First-principles data

Task: estimate the DFT-LDA result for TaWSSe<sub>3</sub> in P3m1, no. 156.
Answer: N(E) within ~0.2 eV of E<sub>F</sub> 0.442 states/eV per atom

Task: estimate the GGA-PBEsol result for NbMo<sub>5</sub> in Cmmm, no. 65 (+2% biaxial strain parallel to (001)).
Answer: N(E) within ~0.2 eV of E<sub>F</sub> 0.542 states/eV per atom, ΔE vs. the undeformed cell 15.00 meV/atom and average in-plane stress (σ<sub>xx</sub> + σ<sub>yy</sub>)/2 (tensile > 0) 7.599 GPa

Q: What does r2SCAN meta-GGA give for Ag2BaSnS4 in C2/m (remark: doubtful)?
A: The N(E) within ~0.2 eV of E<sub>F</sub> is 0.168 states/eV per atom.

Task: estimate the DFT-LDA result for BAlAsSb in R3m, no. 160.
Answer: N(E) within ~0.2 eV of E<sub>F</sub> 0.190 states/eV per atom and mean Fermi speed 4.464 10⁵ m/s